First-principles data

ωB97M-V//ωB97X-D3(BJ) gives the gas-phase dissociative ionization e⁻ + SiMe3(NEtMe) → SiMe2(NEtMe)⁺ + CH3 + 2 e⁻ (remark: not checked against measurements) a thermochemical onset at 0 K of 9.19 eV. PBE0-D3(BJ)//ωB97X-D3(BJ) gives the gas-phase dissociative electron attachment e⁻ + GaH2Ph → GaH2 + Ph⁻ (remark: not checked against measurements) a thermochemical onset at 0 K of 2.68 eV. r²SCAN-D4//ωB97X-D3(BJ) gives the reaction MoOClBr(g) + e⁻ → MoOBr⁺(g) + Cl⁻(g) + e⁻ (remark: not checked against measurements) a thermochemical onset at 0 K of 9.13 eV. CCSD(T)//ωB97X-D3(BJ) gives the gas-phase ion-pair formation e⁻ + SbMe2(SMe) → SbMe2⁺ + SMe⁻ + e⁻ (remark: not checked against measurements) a thermochemical onset at 0 K of 8.23 eV.